DFT results

Calculations on an In atom (bonded to 6 O; 2.81 Å from the defect) at interstitial H (charge -1; as a hydroxyl; nearest metals Zn at 2.4 Å, In at 2.7 Å, In at 2.8 Å, Zn at 2.9 Å and In at 2.9 Å) in a-InGaZnO₄ at a low density of 4.75 g/cm³ with HSE06 on r2SCAN geometries (remark: such values missed their lab check, which had only other elements; a learned potential made the glass; metals trap two of the electrons, and in HSE06 such forms are almost never as stable as charge +1; includes a lasting rearrangement of the glass) yield a ¹¹⁵In NMR quadrupolar coupling parameter C_Q of 47 MHz.